{"compound": "surface reaction CH2CCH* → CHCCH* + H* on the Si-terminated IrSi(011) surface (axes b < a < c)", "method": "r²SCAN+rVV10//rev-vdW-DF2", "remark": "the same calculation in rev-vdW-DF2 missed its lab check", "barrier height from the adsorbed reactant to the transition state [eV]": 1.45}
{"compound": "polar orthorhombic ZrO2 (space group Pca2_1) with 3.12% of the cations replaced by Ga and 3.12% by Nb", "system": "cell and ions relaxed to zero stress, single Zr30GaNbO64 SQS cell, single-domain state, 1 along the long axis, 3 along P measured from the fluorite phase", "method": "HSE06", "remark": "not checked against measurements", "elastic tensor component C11 [GPa]": 312, "elastic tensor component C22 [GPa]": 392, "elastic tensor component C33 [GPa]": 394, "elastic tensor component C23 [GPa]": 127, "elastic tensor component C13 [GPa]": 87, "elastic tensor component C12 [GPa]": 116}
{"compound": "M-phase (P21/c) HfO2 (110) film with 7 layers of metal ions and vacuum on both sides", "system": "clean surface", "method": "r²SCAN on r²SCAN+rVV10 geometries", "remark": "not checked against measurements", "surface formation energy (mean of both faces) [J m⁻²]": 1.84, "relative energy ΔE referenced to monoclinic P21/c bulk [meV per cation]": 623.1, "absolute vacuum-level difference between the two surfaces [eV]": 0.06}
{"compound": "bare Cu(100)", "system": "butanethiol adsorbed, 1.01 nm² cell", "method": "RPBE//r²SCAN+rVV10", "remark": "not checked against measurements", "adsorption energy for molecular (undissociated) adsorption, negative if favorable [eV]": 0.11}
{"compound": "vacancy-compensated Sr-doped Pca2₁ HfO2, Sr on 3.12% of cation sites and vacancies on 1.56% of O sites", "system": "(001)-oriented film at -1% biaxial strain, single Hf31SrO63 special quasirandom structure, lowest unconstrained polarization-switching path found for 32 formula units", "method": "r²SCAN+rVV10", "remark": "not checked against measurements; the path passes a structure below both polar states", "activation barrier for ferroelectric switching [meV per formula unit]": 33.2}
{"compound": "polar orthorhombic (Pca21) ZrO2 with La on 12.5% of the cation sites and F on 6.25% of the anion sites", "system": "stress-free, one quasi-random Zr28La4O60F4 cell, lowest unconstrained path found for polarization reversal in 32 formula units", "method": "HSE06 on r²SCAN+rVV10 geometries", "calculated band-gap energy (at the transition state) [eV]": 5.54}
{"compound": "amorphous SiO2 with 4.1 Si-CH3 per nm²", "system": "band of the antisymmetric C-H stretch of CH3 bonded to Si (11 modes per cell), cell area 1.5 nm²", "method": "r²SCAN+rVV10", "remark": "one small patch, and a learned potential made the glass", "average interatomic distance in the bonds that stretch [Å]": 1.092, "Cartesian IFC between the bonded atoms in the bond direction [eV/Å²]": 30.6}
{"compound": "isolated slab of 6 cation layers cut parallel to the (001) plane of β-Ga2O3 (space group C2/m)", "system": "planes indexed in a 12.2 × 3.0 × 5.8 Å lattice, (2×1) surface mesh, loading of 2 HCl/37 Å² on each face", "method": "r²SCAN+rVV10", "remark": "not checked against measurements", "bond length averaged over surface chlorine atoms attached to 1 cation [Å]": 2.16, "Bader charge averaged over surface Cl atoms with 1 cation–Cl bond [e]": -0.58, "mean bond distance from surface O to its 3 nearest-neighbor cations [Å]": 1.86, "average Bader charge on surface O atoms bonded to 3 cations [e]": -1.29, "mean bond distance from surface O to its 4 nearest-neighbor cations [Å]": 2.01, "average Bader charge on surface O atoms bonded to 4 cations [e]": -1.31}
{"compound": "HfO2/SiO2 bilayer on (001)-oriented Si0.75Ge0.25 epitaxially strained to the Si lattice", "system": "added P atom (bonded to 1 O at 1.63 Å and 2 Ge at 2.36 Å; 0.3 Å into the Si0.75Ge0.25 from the Si0.75Ge0.25/SiO2 interface at the channel's lower face) at a Si dangling bond (backed by two Ge and one O) with P in place of the Si (charge 0; 0.3 Å into the Si0.75Ge0.25 from the Si0.75Ge0.25/SiO2 interface at the channel's lower face) in a stack", "method": "HSE06", "remark": "one small model of the interface; the alloy is an ordered stand-in", "P IAO charge (ground state) [e]": 0.41}
{"compound": "the reaction RuCl4(g) + 2 SiH4(g) → Ru(s) + 2 SiCl2(g) + 4 H2(g)", "method": "optB88-vdW//rev-vdW-DF2", "remark": "this method missed its lab check, putting depositions too far uphill", "reaction energy (electronic) [eV]": -2.14, "ΔrG at 200 °C, pi = 1 bar for every gas [eV]": -4.10, "ΔrG at 300 °C, pi = 1 bar for every gas [eV]": -4.47, "ΔrG at 400 °C, pi = 1 bar for every gas [eV]": -4.85}
{"compound": "(0001)-oriented β-Si3N4 with surface concentrations of 6.0 × 10¹⁴ NH2/cm² and 6.0 × 10¹⁴ NH/cm²", "system": "C atom (bonded to 3 H and O; one of 4 alike) of intact adsorbed Hf(OMe)4, at a coverage of 0.67/nm²", "method": "HSE06 ΔSCF on r²SCAN+rVV10 geometries", "remark": "not checked against measurements", "C 1s binding energy shift relative to C bonded to 3 H and O in gas-phase Hf(OMe)4 [eV]": -1.58}
{"compound": "a-InGaZnO4 at a low density of 4.75 g/cm³", "system": "In atom (neighbours O at 2.10, 2.13, 2.23 and 2.33 Å; nearest metal Ga at 2.91 Å; 1.97 Å from the defect) with the most spin in its sphere at an O vacancy (charge +1; the missing O was bonded to 2 In and 1 Ga; nearest metals Ga at 1.9 Å, In at 2.0 Å, In at 2.5 Å, Ga at 3.3 Å and In at 3.7 Å)", "method": "HSE06 on r²SCAN geometries", "remark": "a learned potential made the glass; this form is never the stable one in HSE06", "s-projected atomic spin population (PAW sphere) [electrons]": 0.094, "np↑ − np↓ within the atomic PAW sphere [electrons]": 0.059, "d-projected spin population within the atomic PAW sphere [electrons]": 0.013}
{"compound": "a-InGaZnO (In:Ga:Zn = 10:1:1)", "system": "In atom (bonded to 5 O; 2.67 Å from the defect) at interstitial H (charge +1; as a hydroxyl; nearest metals Zn at 2.2 Å, In at 2.6 Å, In at 2.7 Å, In at 2.8 Å and In at 2.9 Å)", "method": "LAK on r²SCAN geometries", "remark": "such values missed their lab check, which had only other elements; a learned potential made the glass", "¹¹⁵In NMR quadrupolar coupling parameter C_Q [MHz]": -140}
{"compound": "gas-phase dissociative ionization e⁻ + SeHMe → SeMe + H⁺ + 2 e⁻", "method": "CCSD(T)//ωB97X-D3(BJ)", "remark": "not checked against measurements", "thermochemical threshold at 0 K [eV]": 16.78}
{"compound": "4H-SiC", "system": "nitrogen–fluorine defect pair (N_C–F_C), ground-state configuration in each charge state", "method": "HSE06", "remark": "the pair may not be bound; not checked against measurements", "defect relaxation volume in charge state +2 at EF = E_VBM [Å^3]": 1.5, "relaxation volume ΔV_rel of the +2 charge state, Fermi energy at the conduction band edge [Å^3]": 2.3, "biaxial strain coefficient of the formation energy ((001) plane, tensile strain positive) in charge state +2, Fermi energy at the valence-band maximum [meV/%]": -49, "strain derivative of the defect formation energy for uniaxial stress along [100] (tensile strain positive), charge state +2, EF at the VBM, minimum over defect orientations [meV/%]": -88, "strain coefficient of the formation energy (tension positive) for uniaxial loading along [100] with free lateral relaxation, most positive over orientations, charge +2, Fermi level at EV [meV/%]": 103}
{"compound": "the Ta-terminated rock-salt TaN(111) / bcc W(110) junction", "system": "listed from the bottom up, matched at 5:6 surface cells, strained by up to 1%, each crystal's close-packed rows turned from the last one's by 19°", "method": "r²SCAN", "remark": "an idealized interface", "interlayer spacing (between the lower TaN and the upper W) [Å]": 2.40, "minimum N-W distance between the bottom TaN layer and the top W layer [Å]": 3.78, "minimum Ta-W distance between the bottom TaN layer and the top W layer [Å]": 2.64}
{"compound": "the gas-phase reaction Hf(iPr)4 → HfH(iPr)3 + propene", "method": "transition-state theory on r²SCAN-D4//PBE0-D3(BJ)", "remark": "not checked against measurements; the saddle lies below the separated products", "log10 of the high-pressure-limit unimolecular rate constant k∞ in s⁻¹ at 200 °C": 0.3, "log10 of the high-pressure-limit unimolecular rate constant k∞ in s⁻¹ at 300 °C": 2.4, "log10 of the high-pressure-limit unimolecular rate constant k∞ in s⁻¹ at 400 °C": 4.0}
{"compound": "isolated Mo atom adsorbed at the B-type ledge of Rh(111) (triangular microfacet geometry)", "method": "transition-state theory on r²SCAN+rVV10 with PBEsol's prefactor", "remark": "this method missed its lab check on barriers; the adatom is metastable, as it's lower once it enters or rearranges the surface; the slab's magnetism may be an artefact", "hop frequency per pathway along the bottom of the step at 25 °C [s⁻¹]": 1800, "hop frequency per pathway along the bottom of the step at 100 °C [s⁻¹]": 110000, "hop frequency per pathway along the bottom of the step at 250 °C [s⁻¹]": 1.3e+07, "hop frequency per pathway along the bottom of the step at 400 °C [s⁻¹]": 1.7e+08}
{"compound": "the gas-phase reaction PtMe2(PMe3)2 → PtMe(PMe3)2 + Me", "method": "a collision-limit estimate on ωB97M(2)//PBE0-D3(BJ)", "remark": "not checked against measurements", "upper-bound log10 k(p→∞) at 200 °C, with k in s⁻¹": -12.4, "upper-bound log10 k(p→∞) at 300 °C, with k in s⁻¹": -6.8, "upper-bound log10 k(p→∞) at 400 °C, with k in s⁻¹": -2.9}
{"compound": "the reactant complex of the gas-phase protolysis TaI5 + CH3OH → Ta(CH3O)I4 + HI", "system": "singlet", "method": "ωB97X-D3(BJ)", "r_Ta–I (bond cleaved in the reaction) [Å]": 2.70, "Mayer bond index of the Ta-I bond that the reaction cleaves": 1.10, "r_H–O (bond cleaved in the reaction) [Å]": 0.97, "Mayer bond index of the H-O bond that the reaction cleaves": 0.91, "Ta–O distance (bond formed in the reaction) [Å]": 2.30, "MBO(Ta–O) for the bond formed during the reaction": 0.34}
{"compound": "the reaction HF* → F* + H* on Al-terminated θ-CuAl2(001) precovered with 10.9 F per nm²", "system": "1.46 nm² cell", "method": "optB88-vdW//rev-vdW-DF2", "remark": "the same calculation in rev-vdW-DF2 missed its lab check on clean surfaces' barriers; the layer has a lower arrangement that the search missed; the barrier may be too high, as the path starts above the reactants' lowest state; the surface itself rearranges; counts from the reactant's rearranged layer; the top may be too high, as its layer is in a higher form than the reactant's; the search may have missed a lower arrangement of the layer; may include a further rebuilding of the surface; any barrier to entering the layer is left out; the saddle is mainly another motion than the bond's breaking", "ETS relative to the gas-phase reactant [eV]": 0.02}
{"compound": "wurtzite AlN", "space_group": "P63mc", "system": "Ge on Al's site, charge 0, spin 1/2, about Cs symmetry, nucleus: Al with 4 N at 1.89 to 1.91 Å, 2.94 Å from the atom with the most spin, mean of 2 alike", "method": "HSE06", "remark": "this charge is never the stable one; the isotropic part lacks core polarization", "smallest-magnitude principal value of the ²⁷Al hyperfine tensor [MHz]": -7.32, "principal ²⁷Al hyperfine coupling of second-largest magnitude [MHz]": -11.5, "²⁷Al principal hyperfine constant Aii (largest in magnitude) [MHz]": -11.7}
{"compound": "a Si dangling bond (backed by two N and one O) near the interface of Si4O5N2 on Si(001)", "system": "4.1 Å into the amorphous Si4O5N2 from interface 1, total charge 0, reaction: Si-H + H2O → Si-OH + H2", "method": "RPBE + transition-state theory with a kT/h prefactor", "remark": "one path at one site in one model; an end point may not be fully relaxed; more than one step, with one saddle converged; no saddle lies above both ends; not checked against measurements", "log10 k_−1 (k_−1 in s⁻¹, reverse step, ZPE-corrected) at 125 °C": -16.2, "log10 k_−1 (k_−1 in s⁻¹, reverse step, ZPE-corrected) at 400 °C": -4.1}
{"compound": "reaction Ti(N(CH3)2)2Cl2* → Ti(N(CH3)2)Cl2* + N(CH3)2* on N/Ti-terminated TiN(100)", "method": "r²SCAN+rVV10//rev-vdW-DF2", "remark": "the same calculation in rev-vdW-DF2 missed its lab check", "barrier height from the adsorbed reactant to the transition state [eV]": 1.75, "ETS relative to the gas-phase reactant [eV]": -2.18}